DFT results

Calculations on TaCoNiAl (R-3m) (2 + 2 superlattice) with PET-OMat-S (machine-learned potential) yield a bulk modulus of 195 GPa.

With PBEsol, we obtain for GaAlSe3 (Pmm2, #25) (periodic 1/1 multilayer) (remark: doubtful) a static dielectric constant of 10.4.

With HSE06, we obtain for Zn6PtNi (P4/mmm, #123) (periodic 1/1 multilayer) a theoretical band gap of 0.00 eV.

Calculations on PbSnTh2S6 (Pm, #6) (periodic 1/1 multilayer) with PBEsol yield a formation energy of -1.40 eV per atom.

With TPSS, we obtain for Ni3Fe2Ca (P6/mmm, #191) a density of states within about 0.4 eV of the Fermi level of 0.717 states/eV per atom, a spin polarisation near the Fermi level of -59.21 % and a largest spin moment on one atom of 2.771 μB.

With r2SCAN, we obtain for In3AuPd (P2/m, #10) (periodic 1/1 multilayer) a volume of 21.2 Å³ per atom.

With PBEsol, we obtain for In3AsSb2 (F222, #22) a formation energy of 0.00 eV per atom.

With PBEsol, we obtain for GaAlCu2O4 (P2/c, #13) (periodic 2/2 multilayer) (remark: doubtful) a hole mass (harmonic mean over directions) of 1.050 m_e.

With PBEsol+DMFT, we obtain for PbNi2La (Pmma, #51) a largest lasting moment of a d shell in the paramagnet of 0.099 μB, a largest instantaneous moment of a d shell of 1.022 μB and a mass enhancement of the quasiparticles of 1.307.

With r2SCAN, we obtain for GaNiPdHf (F-43m, #216) a lattice constant a of 6.210 Å, a density of 11.46 g/cm³, a mean distance to the nearest neighbour of 2.689 Å and a mean distance from Ga to its 8 nearest neighbours of 2.689 Å.

Calculations on RuTaSi (P-6m2, #187) with TPSS yield a density of states within about 0.4 eV of the Fermi level of 0.543 states/eV per atom.

Calculations on MoBO4 (I-4, #82) with PBEsol yield a net magnetic moment of 0.17 μB per atom.

With r²SCAN+D3(BJ)-ATM, we obtain for Sn2Nb3Hf3 (R32, #155) (periodic 1/1 multilayer) a volume of 19.9 Å³ per atom.

Calculations on Ni3Cu3Rh2 (Pmmm, #47) (periodic 1/1 multilayer) with MS0 (remark: doubtful) yield a net magnetic moment of 0.40 μB per atom.

Calculations on CdMgMo6 (P-4m2, #115) (periodic 2/2 multilayer) with r²SCAN+D3(BJ)-ATM+SOC yield a formation energy of 0.31 eV per atom.

Calculations on Sc2Ir4SnGe (P4/mmm) (1 + 1 superlattice) with BEEF-vdW (remark: doubtful: it includes the strain energy of another functional's geometry) yield a formation energy of -0.67 eV per atom.